Compound, Case, Functional, Remark, Tail tilt angle θ from the surface normal [°]
clean Cu(111), "ordered monolayer of the thiol C8H18S (R-SH → RS* + ½ H2, R = octyl), 4.55 molecules per nm², 1 per cell", rev-vdW-DF2, this kind of calculation missed its lab check; without the metal adatoms that real thiolates bind; such tilts were far too large, 37